DFT results

| compound | symmetry | theory | magnetic moment [μB/atom] |
|---|---|---|---|
| K2Ca2NClF2 | R-3m | r2SCAN meta-GGA | 0.0 |
| Be2 Cd3 O5 | Pm | r2SCAN meta-GGA | 0.0 |